Simulation summary

Rh at the Σ17 (530)[001] symmetric tilt grain boundary in bcc Mo, most stable site, one solute atom per 0.87 nm² by DFT (r2SCAN) -> distance from the Rh solute to the nearest Mo atom 2.48 Å, q_Bader of the Rh solute -1.03 e, Rh solute Voronoi volume 16.0 Å^3